Computed values

compound  space group  functional  ΔH$_{f}$ [eV/atom]
Al$_{2}$CuLa  Cmcm  DFT-r2SCAN  -0.46
NbRb$_{2}$I$_{5}$Br  I4mm  r2SCAN+rVV10  -1.17
Sn$_{3}$InNi$_{4}$Sr$_{2}$  P$\bar{4}$m2  DFT-r2SCAN  -0.38
Ag$_{3}$Sc  Pmmn  DFT-r2SCAN  -0.21
Co$_{2}$FeV$_{2}$  Cmc2$_{1}$  DFT-r2SCAN  0.04
Co$_{5}$MgY$_{2}$B$_{2}$  P4/mbm  DFT-r2SCAN  -0.17
PtCa$_{3}$Sr  C2  DFT-r2SCAN  -0.48
Co$_{2}$FeSc  R$\bar{3}$m  DFT-r2SCAN  -0.23
CrV$_{4}$Si$_{3}$  I4/mcm  DFT-r2SCAN  -0.55
hexagonal Nd3CuGeS7  P6_3  DFT-r2SCAN  -1.71
Tl2ErYS4  P2/m  r2SCAN+rVV10  -1.74
Sc$_{3}$Cu$_{2}$RbTe$_{6}$  C2/m  r2SCAN+rVV10  -1.13